| crystal | space group | method | result |
|---|---|---|---|
| Sr2AuGe2 | C2/m | r²SCAN | reflectivity at 450 nm 47 %; reflectivity at 550 nm 42 %; reflectivity at 633 nm 39 %; reflectivity at 650 nm 39 % |
| Nb4AuC2S | P-6m2 | r²SCAN | worst-axis ρ0λ 30.5 ×10⁻¹⁶ Ω m² |